DFT results

crystal  case  method  remark  thermodynamically stable charge state with EF at the valence band maximum of amorphous HfO2 [e]  stable defect charge for the Fermi level at the bottom of the conduction band of amorphous HfO2 [e]
near-interface Mg_Hf in an a-HfO2/a-SiO2 stack  at a depth of 0.2 Å in amorphous SiO2 from interface 2, 7-fold coordinated by O  TASK  one site in one model; shallow levels aren't counted; includes a wider rearrangement of the stack  0.00  -2